Simulation summary

1. InGaZnO4 (amorphous, quench rate = 270 K/ps), Ga atom (neighbours O at 1.83, 1.85 and 1.86 Å; H at 1.64 Å; nearest metal Zn at 2.83 Å; 1.64 Å from the defect) at an O vacancy holding two H (charge 0; as two H on metals; the missing O was bonded to 2 In, 1 Ga and 1 Zn; nearest metals Ga at 1.8 Å, In at 2.2 Å, In at 2.3 Å, Zn at 2.3 Å and In at 3.6 Å): LAK on r2SCAN geometries (remark: such values missed their lab check; a learned potential made the glass) C_Q (e²qQ/h) of ⁷¹Ga 14.6 MHz, asymmetry η_Q of the quadrupole coupling tensor 0.65